Simulation summary

Crystal; System; Functional; Remark; Energy of mixing from GeSb2Se2Te2 and SnSb2Se2Te2 as such sheets [meV/atom]
Sn2GeSb6Se6Te6; sheet; PBE; doubtful: the cell and its end members may not have kept one structure; -1.472